Computed values

Calculations on PtAg2CuAl4 (space group P3m1) with r2SCAN-L yield a volume of 16 Å³/atom.
With DFT-PBEsol, we obtain for manganese selenide (space group P6_3/mmc, no. 194) (remark: not the ground state) an elastic constant C12 of 32.16 GPa, an elastic constant C13 of 21.47 GPa, an elastic constant C33 of 76.88 GPa, an elastic constant C44 of 39.09 GPa, a largest spin moment on one atom of 3.583 μB and a Poisson's ratio (Hill average) of 0.208.
With DFT-PBEsol, we obtain for Au3GaTe4 (space group I-42m, no. 121) an elastic constant C33 of 73.03 GPa, an elastic constant C44 of 17.76 GPa and a Poisson's ratio (Hill average) of 0.411.
With WC, we obtain for BiCoCu (space group F-43m, no. 216) (remark: without LO-TO splitting) a highest zone-center phonon frequency of 183 cm-1.
Calculations on Zr3CN2 (space group P63/mmc) with DFT-r2SCAN yield a density of 6.994 g/cm³, a mean distance to the nearest neighbour of 2.299 Å, a lattice constant a of 3.219 Å and a lattice constant c of 16.60 Å.
With B3LYP, we obtain for Li2CdSiTe4 (space group I-42m) a calculated band gap of 2.4 eV.
With DFT (LDA), we obtain for Au2HgS2Se2Si (space group Fmm2, no. 42) a volume of 22 Å³/atom.
Calculations on Al4FeGe2Sc2 (space group I4/mmm, no. 139) with DFT-PBEsol yield a formation energy of -0.6 eV/atom.
With HSE06+D3, we obtain for zirconium triselenide (space group P2_1/m, no. 11) (+1.6% [001] uniaxial strain, lateral dimensions fixed) a calculated band gap of 1.2 eV. When unstrained ZrSe3 (ZrSe3 type, P21/m) is measured, the optical gap is 1.25 eV.
With DFT-PBEsol, we obtain for BaIrPtO6 (space group P312) a calculated band gap of 0.0 eV.
Calculations on Hg3Mg2S5 (space group I-4m2, no. 119) with revM06 yield a calculated band gap of 3.1 eV.
With DFT-r2SCAN, we obtain for Fe4Ni5Pt (space group C2/m, no. 12) a density of states within about 0.2 eV of the Fermi level of 0.577 states/eV per atom, a spin polarisation near the Fermi level of -54.41 % and a largest spin moment on one atom of 3.058 μB.
Calculations on ReIr8 (space group I4/mmm) with PET-OMat-S (machine-learned potential) yield a bulk modulus of 333 GPa.
Calculations on AsS2Sb3Se (space group Cm, no. 8) with DFT-r2SCAN (remark: doubtful: it includes the strain energy of another functional's geometry) yield a formation energy of 0.0 eV/atom.
Calculations on Ni2SeTeY7 (space group Imm2, no. 44) (+1% [001] uniaxial strain, lateral dimensions fixed) with DFT-PBEsol yield an energy relative to the unstrained cell of 0.756 meV/atom and a uniaxial stress, positive in tension of 0.921 GPa.
With PET-OMat-S (machine-learned potential), we obtain for HfPd3Si4 (space group Pm, no. 6) (remark: without LO-TO splitting) a highest zone-center phonon frequency of 345 cm-1.